Calculated properties

| crystal | space group | system | method | remark | result |
|---|---|---|---|---|---|
| α-aluminum oxide | - | platinum atom occupying an aluminum lattice site, charge 0, spin 1/2, about C1 symmetry, nucleus: O with 3 Al at 1.80 to 1.92 Å and 1 Pt at 2.14 Å, 2.14 Å from the atom with the most spin | r2SCAN on HSE06 geometries | - | ¹⁷O CQ 2.50 MHz; spin-up minus spin-down electron count in the atom's Voronoi cell 0.146 electrons |
| amorphous SiO2 on single-layer MoS2 | - | Mo atom (bonded to 5 S at 2.36 to 2.37 Å; 2.4 Å from the defect's centre; 2.9 Å into the monolayer MoS2 from the other interface) at an S vacancy (charge +1; spin moment 1 μB; 1.5 Å into the monolayer MoS2 from the interface) in a stack | r2SCAN ΔSCF on HSE06+D3(BJ) geometries | atoms' shifts narrowly missed their lab check; one small model of the interface; the mean of any spin-split line; includes a wider rearrangement of the stack; atoms move off their sites; includes a move of the unpaired electrons, which photoemission may not show | molybdenum 3d binding-energy shift relative to the mean line inside defect-free monolayer MoS2 0.28 eV |
| ZrSSe (S-Zr-Se from the top) on SnSe2 in the AbC AbC stacking | - | stacking order: bottom → top, anions: uppercase, in-plane lattices: strained to match | rev-vdW-DF2 | not checked against measurements; sensitive to the choice of valence shells | distance from the top atomic plane of the lower layer to the bottom atomic plane of the upper layer 2.974 angstrom |
| O vacancy in the vicinity of the a-SiO2/a-Y2O3 interface | - | 2.7 Å from interface 1 in a-Y2O3, coordinated by 4 Y | TASK | one site in one model; the same calculation in HSE06 missed its lab check | Et − Ev (0/-1), a-Y2O3 3.91 eV |
| decomposition of CH4* to CH3* and H* on the Sc/Si-terminated (010) surface of ScSi indexed with c < a < b | - | - | optB88-vdW//rev-vdW-DF2 | not checked against measurements | ΔE_rxn (species adsorbed separately) -0.05 eV |
| beta-silicon nitride | - | iridium interstitial, charge +1, spin 1, about S6 symmetry, nucleus: Si with 4 N at 1.71 to 1.76 Å, 2.81 Å from the atom with the most spin, mean of 6 alike | hybrid DFT (HSE06) | the isotropic part lacks core polarization | isotropic hyperfine interaction with the ²⁹Si nucleus 0.65 MHz; ²⁹Si dipolar hyperfine coupling T (A∥ = a_iso + 2T) -0.51 MHz |
| F-covered Ir(100) at a coverage of 3.4 F atoms/nm², starting from the clean surface | - | removal of one surface atom as Ir(g), simulation cell with a 1.18 nm² cross-section parallel to the surface | r2SCAN+rVV10 | not checked against measurements; an upper bound | energy required for removal at the least strongly held site found, any ligands being taken from the surface 8.21 eV |
| substitutional Mo on Al sites at the (112)[1-10] symmetric tilt grain boundary of θ-phase CuAl2 | - | one impurity atom per 0.83 nm² | DFT (r2SCAN) | not checked against measurements | energy of the solute at its most stable segregation site minus that on a substitutional site in bulk CuAl2 -0.74 eV |
| Zn2SnO4 | P4122 | interstitial Ni | DD-RSH-CAM | this charge state isn't settled | distance between Ni and its nearest neighbor O in the +4 charge state 2.00 angstrom; distance between Ni and its nearest neighbor O in the +2 charge state 2.05 angstrom |
| Br-covered W(110) at a coverage of 7.1 Br atoms/nm², starting from the clean surface | - | removal of one surface atom as WBr4(g), simulation cell with a 0.85 nm² cross-section parallel to the surface | RPBE//r2SCAN+rVV10 | not checked against measurements; an upper bound | energy required for removal at the least strongly held site found, any ligands being taken from the surface 6.68 eV |
| Cl-covered InP(110) at a coverage of 10.9 Cl atoms/nm², starting from the clean surface | - | removal of one surface atom as InCl3(g), simulation cell with a 1.47 nm² cross-section parallel to the surface | rev-vdW-DF2//r2SCAN+rVV10 | not checked against measurements; a rebuilt layer, which a real surface needn't reach; an upper bound | energy required for removal at the least strongly held site found, any ligands being taken from the surface 2.07 eV |
| a-HfO2 with 6.7 surface OH sites per nm² | - | band of the O-H stretch of weakly hydrogen-bonded OH bonded to two Hf (the higher in wavenumber of 2 such; one mode per cell) at the reacting site before the step O-HfCl3* + H2O → O-HfCl2(OH)* + HCl (earlier: HfCl4 binds at O-H and loses Cl as HCl), cell covering 1.2 square nanometres | DFT (PBEsol) | one small patch, and a learned potential made the glass | d_avg of the bonds involved in the stretching mode 0.976 angstrom |
| 4H-silicon carbide | - | scandium atom occupying a silicon lattice site adjacent to an oxygen interstitial, 4H polytype, charge -1, on the Si site with 4 C at 1.88 to 1.89 Å and the C site with 4 Si at 1.89 Å, atom: Sc with 1 O at 2.00 Å and 5 C at 2.12 to 2.90 Å, part of the defect | PBEsol ΔSCF on r2SCAN geometries | such values missed their lab check, which had only other elements | Sc 2p core-level binding energy shift relative to substitutional Sc on the Si site in charge state -1 -0.30 eV |
| gaseous CrO2(OH)2 | - | name: dihydroxodioxochromium | binary-encounter-Bethe (BEB) theory on G0W0 levels//ωB97X-D3(BJ) | not checked against measurements | electron-impact total ionization cross section (TICS) at 100 eV 10.3 Å²; electron-impact total ionization cross section (TICS) at 200 eV 9.05 Å²; electron-impact total ionization cross section (TICS) at 500 eV 5.82 Å²; electron-impact total ionization cross section (TICS) at 1000 eV 3.66 Å² |
| Ge–Si oxidation by ClO⁻(aq) in SiGe modeled as the Ge(SiH3)2(OH)-SiH3 cluster | - | 3 extra explicit H2O, [etchant] = 1 M, multistep oxidation pathway | ωB97M-V/C-PCM//B3LYP-D4 | this method missed its lab check; only the oxidant's O transfer was searched, and its Cl transfer may be much faster; ωB97M-V's barriers for Ge and SiGe are far above those from measured etch rates | ΔG‡(25 °C, largest rise from reactants or any earlier minimum) 33.0 kJ/mol; base-10 logarithm of the per-bond Eyring rate in s⁻¹ at 25 °C and an etchant concentration of 1 mol L⁻¹ 7.0 |
| a-InGaZnO (In:Ga:Zn = 4:1:1) | - | O atom (bonded to 4 In; 3.92 Å from the defect) at an O vacancy with one H 3.7 Å away (charge -1; as H on metal; the missing O was bonded to 4 In; the metals nearest to the vacant site are Ga at 1.7 Å, In at 1.7 Å, In at 1.8 Å, In at 3.2 Å and Zn at 3.6 Å) | LAK on r2SCAN geometries | such values missed their lab check; a learned potential made the glass; it may ionize in a larger cell; metals trap two of the electrons, and in HSE06 such forms are almost never as stable as charge +1 | C_Q(¹⁷O) -2.34 MHz |
| zinc-blende GaP | F-43m | interstitial Al, charge +1, no free-carrier scattering, 1e20 defects/cm³ | PBEsol (partly with r2SCAN force constants) + T-matrix and Boltzmann transport | the same calculation in r2SCAN missed its lab check on dopants that give free carriers; the defect's scattering is probably a little low; may not be converged in the phonon mesh | relative reduction in κph (300 K) 66 %; increase in inverse thermal conductivity at room temperature 20 m K/kW |
| HF2⁻ attack on Si(SiH3)3–Br (molecular model of silicon after a halogen etch) in water with rupture of the Si–Br bond | - | microsolvated by 4 extra waters, 1 mol/L etchant, associative route | LC-ωPBE-D3(BJ)/SMD//B3LYP-D4 | this method missed its lab check; no saddle was found, so a constrained structure stands in for it; in ωB97M-V/SMD it lies below a neighboring minimum, so is no barrier from that side | Gibbs energy of activation Δ‡G for TS1 measured from the isolated reactants (formation of the Si-F bond, 25 °C) 24.3 kJ/mol |
| Si2H6(ads) → SiH3SiH2(ads) + H(ads) on MoSi2(112) (tetragonal, Si termination, I precoverage 5.6 nm⁻²) | - | 1.24 nm² of surface per periodic cell | optB88-vdW//rev-vdW-DF2 | the same calculation in rev-vdW-DF2 missed its lab check on clean surfaces' barriers; the surface itself rearranges; the barrier may be far too high, as the path may not begin at the reactant's lowest pose; the layer rearranges into a higher form than its reference, and a lower one may exist; the search may have missed a lower arrangement of the layer | ETS − EIS, with the adsorbed reactant as initial state 0.95 eV |
| monoclinic (P21/c) ZrO2 with Sr on 6.25% of the cation sites and W on 6.25% of the cation sites | - | stress-free, one quasi-random Zr28Sr2W2O64 cell | DFT (r2SCAN) | not checked against measurements | shortest lattice parameter of the pseudocubic cell 5.177 angstrom; bpc (apc ≤ bpc ≤ cpc) 5.244 angstrom; max(apc, bpc, cpc) 5.352 angstrom |
| hafnium monocarbide | Fm-3m, no. 225 | zirconium diffusion via vacancies, replacing hafnium, with a hafnium-site vacancy as its partner | RPBE on r2SCAN geometries | the same calculation in r2SCAN missed its lab check; a lower path may be missing | extrinsic diffusion activation energy (fixed vacancy concentration) 4.67 eV |
| CH3 loss from Si(CH3)3(OC(CF3)(CHC(CF3)(O)))* to give Si(CH3)2(OC(CF3)(CHC(CF3)(O)))* and CH3* on Cu(111) | - | - | r2SCAN+rVV10//rev-vdW-DF2 | the same calculation in rev-vdW-DF2 missed its lab check | ETS − EIS, with the adsorbed reactant as initial state 1.74 eV; apparent activation energy relative to the gas-phase reactant 0.18 eV |
| Zn/O co-substituted B1-Al0.67Sc0.33N (Zn on 8.33% of cation sites, O on 8.33% of anion sites) | - | fully relaxed, single Al28Sc16Zn4N44O4 SQS | DFT-LDA | not checked against measurements | unit-cell parameter a 4.196 angstrom |
| the third transition state in the aqueous cleavage of the Al-P bond of AlCl2(H2O)-PH2 (a cluster model of AlP) by HBr | - | 3 further explicit waters, etchant at 1 mol/L, its parts already together, a path on which the metal first binds the new group; at this point: Al-P breaks | B3LYP-D4/C-PCM | - | Al–P_LG distance (LG: leaving group) 3.202 angstrom; magnitude of the imaginary wavenumber 58 cm⁻¹ |